{"formula": "Fe3Ni6O16Si3", "sg": "Cm", "xc": "r2SCAN", "atomic volume [Å³ per atom]": 10}
{"formula": "MnPd2Cu", "sg": "Fm-3m", "xc": "r2SCAN", "largest site-resolved magnetic moment [μ_B]": 4.12, "magnetization [T]": 0.96, "Fermi-level spin polarization magnitude [%]": 10, "energy of the lowest non-ferromagnetic order relative to the ferromagnetic state [meV per magnetic atom]": 7}
{"formula": "AuBr6CuNa2", "sg": "P1", "xc": "HSE06", "calculated Eg (direct) [eV]": 0.72}
{"formula": "Ba2ZrTiO6", "sg": "P4/mmm", "xc": "r2SCANh", "heat of formation [eV/atom]": -3.5}